First-principles data

Calculations on Al2S4Te (space group I4/m) with r2SCAN+rVV10 yield a net moment of 0.00 μB/atom.

Calculations on KLiMg2Sb2 (space group P-3m1) with HSEsol yield a theoretical band gap of 1.66 eV.

Calculations on As2SnV (space group Cm) with r2SCAN+rVV10 yield a volume of 21.6 Å³/atom.

With r2SCAN, we obtain for C2Hf8N3 (space group C2/m) an energy of formation of -1.21 eV/atom.